{"compound": "a-SiO₂ slab with 4.1 surface OH per nm²", "system": "reaction O-H* + MoO2Cl2 → O-MoO2Cl* + HCl at a full inhibitor layer of bis(dimethylamino)dimethylsilane (bound by SiMe2(NMe2)2 + H* → SiC4H12N* + C2H7N; 2.1 per nm²), less one molecule per cell,, 1.45 nm² surface unit cell, gas-phase pressure of 10 Pa", "method": "transition-state theory on r2SCAN+rVV10", "remark": "not checked against measurements; a higher saddle may lie on the way; an unconfirmed saddle; one patch of a glass that a learned potential made; the reference layer relaxed to a lower form; the slab has a lower form; with estimated vibrations", "log10 of the net turnover frequency in s⁻¹ at 250 °C, neglecting competing reactions": -1.1, "log10 of the net turnover frequency in s⁻¹ at 400 °C, neglecting competing reactions": -1.0, "log10 of the net turnover frequency in s⁻¹ at 550 °C, neglecting competing reactions": -0.9}
{"compound": "cyclo[CH2CH2CH2CHCH] adsorbed on Rh(211)", "method": "rev-vdW-DF2", "ΔE_ZPE,ads [eV]": -0.02, "adsorbate net charge from Bader charge analysis [e]": -0.09, "work function change upon adsorption at one adsorbate per 1.07 nm² [eV]": -0.63, "maximum harmonic vibrational wavenumber of the adsorbate [cm^-1]": 3048}
{"compound": "t-HfO₂ (110) slab in vacuum (P42/nmc, 6 cation layers)", "system": "top and bottom surfaces each with 3 H₂O added per 26 Å², Miller indices of the 3.6 × 3.6 × 5.2 Å cell", "method": "PBEsol on r2SCAN+rVV10 geometries", "remark": "not checked against measurements; some molecules are loosely bound and turn easily; sensitive to the arrangement of H", "magnitude of the vacuum-level offset between the two faces [eV]": 0.01}
{"compound": "the gas-phase reaction Al(N(CH3)2)2(acac) → Al(CH3C(O)CHC(CH2)O)(N(CH3)2) + HN(CH3)2", "system": "acac: acetylacetonate", "method": "r2SCAN+rVV10//PBE0-D3(BJ)", "remark": "not checked against measurements", "heat of reaction, ΔH, at 298 K [kJ mol⁻¹]": 190.6}
{"compound": "gas-phase DEA channel C₅F₁₀O + e⁻ → (CF₃)₂CFCO + CF₃⁻", "system": "parent molecule: perfluoro(3-methyl-2-butanone)", "method": "B2GP-PLYP-D3(BJ)//ωB97X-D3(BJ)", "remark": "not checked against measurements", "minimum energy thermochemically required for the reaction at 0 K [eV]": 1.66}
{"compound": "Br-covered Si(111)", "system": "reaction H2(g) + Br* → H* + HBr(g) (exchange with a surface group; the two bonds swap partners) at a surface Si atom, 1.15 nm² cell", "method": "rev-vdW-DF2//r2SCAN+rVV10", "remark": "not checked against measurements; a higher saddle may lie on the way", "barrier height referenced to the adsorbed state [eV]": 1.27, "apparent barrier referenced to separated reactants [eV]": 2.14, "backward barrier from the adsorbed products [eV]": 1.66, "maximum uphill energy along the full pathway through desorption, from any state to any later one [eV]": 2.14}
{"compound": "reduced-density amorphous InGaZnO₄ (ρ = 5.53 g cm⁻³)", "system": "O atom (bonded to 2 Ga and 2 Zn at 1.88 to 2.23 Å), undefected host, quenched structure no. 2", "method": "HSE06 on r2SCAN geometries", "remark": "such values missed their lab check; a learned potential made the glass", "¹⁷O QCC (C_Q) [MHz]": 4.07}
{"compound": "an isolated pair of neutral Mg and La atoms", "system": "lowest electronic state found, classical scattering by the repulsive part of the potential, by centre-of-mass energy", "method": "scalar-relativistic PBE0", "remark": "not checked against measurements", "diffusion cross section at 100 eV [Å²]": 4.32, "diffusion cross section at 300 eV [Å²]": 2.35, "diffusion cross section at 1000 eV [Å²]": 1.17, "diffusion cross section at 3000 eV [Å²]": 0.555}
{"compound": "GaAs", "system": "As self-interstitial (Asᵢ), charge 0, spin 1/2, about Cs symmetry, nucleus: Ga with 4 As at 2.44 to 2.46 Å, 5.6 Å from the atom with the most spin, mean of 2 alike", "method": "HSE06 hybrid DFT", "remark": "the isotropic part lacks core polarization", "⁶⁹Ga isotropic hyperfine coupling [MHz]": 32.0, "axial hyperfine coupling constant b of ⁶⁹Ga (with A∥ = a + 2b) [MHz]": 3.93}
{"compound": "monoclinic (P21/c) Hf0.25Zr0.75O2 with Ce on 6.25% of the cation sites", "system": "stress-free, one quasi-random Zr23Hf7Ce2O64 cell", "method": "HSE06 hybrid DFT", "remark": "not checked against measurements", "shortest lattice parameter of the pseudocubic cell [Å]": 5.172, "intermediate-length cell edge in the pseudocubic setting [Å]": 5.207, "longest pseudocubic axis [Å]": 5.347}
{"compound": "an isolated pair of neutral Si and Lu atoms", "system": "lowest electronic state found", "method": "scalar-relativistic r2SCAN", "highest occupied molecular orbital energy at a separation of 0.25 Å [eV]": -3.73, "highest occupied molecular orbital energy at a separation of 0.3 Å [eV]": -4.16, "highest occupied molecular orbital energy at a separation of 0.35 Å [eV]": -4.31, "highest occupied molecular orbital energy at a separation of 0.4 Å [eV]": -4.52, "highest occupied molecular orbital energy at a separation of 0.45 Å [eV]": -4.19, "highest occupied molecular orbital energy at a separation of 0.5 Å [eV]": -3.86}
{"compound": "a 4-atom Cu cluster on bare monoclinic ZrO2(-111)", "system": "lowest heaped or upright form", "method": "r2SCAN+rVV10", "shortest Cu-Cu internuclear distance in the cluster [Å]": 2.24, "shortest bond length to surface O [Å]": 1.87, "cluster charge by Bader (QTAIM) partitioning [e]": 0.17, "μ_spin(cluster), Hirshfeld [μ_B]": 0.0, "energy to detach the cluster from the support with its shape held frozen (positive if bound) [eV]": 4.14}